DFT (r2SCAN) run on magnesium lanthanum aluminum oxide MgLaAlO4 (No. 107) finished: E_f = -2.74 eV/atom
optB88-vdW run on intermetallic CoCuNi (No. 156) (remark: doubtful: it includes the strain energy of another functional's geometry) finished: E_f = 0.07 eV/atom
DFT-PBE run on YSc2Al2N5 (Cm) finished: E_f = -1.43 eV/atom
SevenNet-l3i5 (machine-learned potential) run on magnesium indium aluminum oxide Mg3InAlO6 (No. 160) finished: E_f = -2.50 eV/atom
PBE+D3 run on ZnSiN2 (P3m1) finished: E_f = -0.50 eV/atom
DFT-PBE run on MgZnHF3 (No. 63) (remark: doubtful: it includes the strain energy of another functional's geometry) finished: E_f = -2.19 eV/atom
revPBE run on LiBiZr2O6 (P4/mmm) (remark: doubtful: it includes the strain energy of another functional's geometry) finished: E_f = -2.44 eV/atom
DFT-PBEsol run on intermetallic Mn2FePd9 (No. 123) (remark: doubtful: it includes the strain energy of another functional's geometry) finished: E_f = -0.13 eV/atom
PET-OMat-S (machine-learned potential) run on titanium niobium vanadium nitride Ti3Nb2VN6 (No. 38) finished: E_f = -1.37 eV/atom
PET-OMat-S+D3(BJ) (machine-learned potential) run on Cd4SnS6 (Cc) finished: E_f = -0.59 eV/atom
DFT-PBEsol run on Ga2SbBr (No. 166) finished: E_f = -0.20 eV/atom
DFT (LDA) run on intermetallic CaLi5 (No. 191) finished: E_f = 0.02 eV/atom
DFT-PBEsol run on HfTi3Se8 (P-43m) finished: E_f = -0.83 eV/atom
DFT-PBE run on iron platinum tin silicide Fe8Pt4Sn4Si (No. 87) finished: E_f = -0.12 eV/atom
vdW-DF-cx run on Mg6SSe5 (No. 156) finished: E_f = -1.35 eV/atom
SevenNet-l3i5 (machine-learned potential) run on platinum arsenide Pt2As (No. 129) (remark: doubtful: it relaxed to a cell whose proportions differ from the given one's by over 8%) finished: E_f = -0.06 eV/atom
SevenNet-l3i5 (machine-learned potential) run on calcium lead zirconium oxide CaPbZr2O6 (No. 25) finished: E_f = -2.78 eV/atom
DFT-PBEsol run on CdZnSeTe (R3m) finished: E_f = -0.49 eV/atom
DFT-PBEsol run on Sc2BN3 (No. 164) finished: E_f = -0.93 eV/atom
DFT (r2SCAN) run on gahnite (ZnAl2O4) finished: E_f = -2.90 eV/atom; vs measured: formation enthalpy -2071 kJ/mol (298 K)
DFT (r2SCAN) run on PbCd2S2Se (No. 156) (remark: doubtful: it includes the strain energy of another functional's geometry) finished: E_f = -0.63 eV/atom
DFT (LDA) run on Co5Ge2Si3 (No. 123) (remark: doubtful: it includes the strain energy of another functional's geometry) finished: E_f = -0.35 eV/atom
DFT-PBE run on PbAsO3 (Fm-3m) finished: E_f = -0.95 eV/atom
revPBE run on PdPt2 (P-3m1) finished: E_f = -0.02 eV/atom
PBE+U run on Mn6PtGe2O9 (No. 225) finished: E_f = -1.75 eV/atom
BLYP run on iron manganese tin oxide FeMn2SnO6 (No. 146) (remark: not the ground state) finished: E_f = -1.54 eV/atom
DFT-PBEsol run on B6NP2As3 (P3m1) finished: E_f = -0.05 eV/atom
DFT-PBEsol run on Os4AlGaO8 (F-43m) finished: E_f = -0.71 eV/atom
DFT-PBE run on thulium vanadium iridium carbide Tm2VIr5C2 (No. 127) finished: E_f = -0.20 eV/atom
DFT-PBE run on hafnium zirconium titanium silicide HfZr2TiSi4 (No. 6) finished: E_f = -0.85 eV/atom
MS2 run on intermetallic WMo2 (No. 164) (remark: doubtful: it includes the strain energy of another functional's geometry) finished: E_f = 0.00 eV/atom
optB88-vdW run on SiSn (No. 194) finished: E_f = 0.41 eV/atom